Simulation summary

Pb3S2Te (I4/mmm), -0.5% uniaxial strain along [001]; DFT-LDA; cell volume per atom 27.4 Å³/atom